First-principles data

- ZnInAlO4 (Cmcm, #63): r2SCAN with HSE06 band edges p-type pinning energy E_pin(p) − E_VBM 1.13 eV, n-type pinning energy below the conduction band minimum -0.22 eV
- Ca5Si2O8(CO3) (P21/c), interstitial Si: r2SCAN with HSE06 band edges (remark: further charges may be stable) zero-phonon line energy E_ZPL for capture of a hole by the defect with charge 0 3.63 eV, E_rel (h⁺ capture at q = 0) 1.77 eV, emission maximum assuming radiative hole capture by a center of charge 0 1.86 eV, photoluminescence linewidth at 300 K for recombination of a valence-band hole with the defect in charge state 0 0.86 eV
- CoNiSi4 (P4/mmm, #123), Sr in dilute solid solution: DFT-r2SCAN (remark: it replaces Si) enthalpy of dissolution per solute atom at saturation 5.57 eV, volume change of the host lattice 21.4 Å³ per solute atom
- CaCu2O4 (I41/a, #88), (110)-oriented surface, outermost layer a half layer of Ca, subsurface O, from the bulk band edges: DFT-r2SCAN CBM depth below vacuum 4.98 eV
- Cd2ZnTe2Se (Cmc21, #36), F_Te defect: DFT-HSE06 (1+/1−) transition level above the valence band 1.42 eV, (1+/1−) transition level below the conduction band 0.33 eV
- MgCdTe2 (P-4m2), In on Cd's site, in the growth that favours it most: r2SCAN+rVV10 with HSE06 band edges formation energy in the +1 charge state with the Fermi level at the valence band maximum -1.03 eV, formation energy in the -1 charge state with the Fermi level at the valence band maximum 3.01 eV
- Pb2SmAl3O8 (Pn-3m), Tl on Pb's site, in the growth that favours it most: r2SCAN with HSE06 band edges (remark: further charges may be stable; The perfect crystal gains by a distortion that a defect or a carrier set off in another calculation, so it is probably unstable at 0 K, and these numbers are for the undistorted form) formation energy in the +1 charge state with the Fermi level at the valence band maximum -0.32 eV, formation energy in the 0 charge state with the Fermi level at the valence band maximum 1.02 eV, formation energy in the -1 charge state with the Fermi level at the valence band maximum 2.23 eV
- polar orthorhombic HfO2 (Pca21, #29), vacancy-assisted diffusion of substitutional S on O sites, neutral charge state: DFT-r2SCAN (remark: At the highest saddle the closed shell isn't the lowest electronic state) migration energy (Em) parallel to [1 0 0] 2.76 eV, highest transition state energy for dopant hopping 1.77 eV, activation barrier for 3D migration (upper bound) 2.86 eV
- bcc Tl, (100)-oriented surface, outermost layer Tl, subsurface Tl: DFT-r2SCAN Δz of surface Tl (positive away from the slab center) -0.22 Å
- Ta4Nb5In (P4/mmm), (001) surface, ending in Nb over Ta: DFT-r2SCAN work function φ 3.53 eV
- YMgAu4 (C2/m, #12), (001)-oriented surface, outermost layer a half layer of Mg, subsurface Au: DFT-r2SCAN surface energy per unit area 1.06 J/m²
- ZnBeSe2 (P-4m2), (001) surface, ending in half a plane of Be over Se, from the bulk band edges: DFT-r2SCAN CBM depth below vacuum 2.67 eV